Simulation summary

At the HSE06 level, LiNa3O8S2 (P-4) shows a calculated lowest direct bandgap of 6.90 eV, a theoretical density of 2.12 g cm⁻³ and a decomposition energy (negative if stable) of 26 meV atom⁻¹.